When CaRu₄Sn₆ (I-42m, tetragonal) is calculated with LDA, the mean density of states in a window of roughly ±0.4 eV centred on E_F is 0.706 states/eV per atom.
We ran r2SCAN on a neutral oxygen vacancy (V_O) (next to 2 Ga and 1 Sb) in MnGa₂SbO₈ (Cmmm, orthorhombic) (supercell size: 24 atoms) and found that its average displacement of first-nearest-neighbor atoms away from the defect site is 0.271 Å and its maximum displacement of a host atom from its unrelaxed position is 0.357 Å.
We ran HSE06 on the (110) face of Rb₂PdCl₃I (Amm2, orthorhombic) (slab thickness = 10.3 Å) and found that its calculated min. direct gap is 2.534 eV.
We ran HSE06 on zinc substituting for aluminum (Zn_Al) (next to 4 Al, 2 Ir and 6 Pt) in IrPt₂Al₃ (Fmmm, orthorhombic) (substitution level 1/12) and found that its mean density of states in a window of roughly ±0.4 eV centred on E_F is 0.175 states/eV per atom.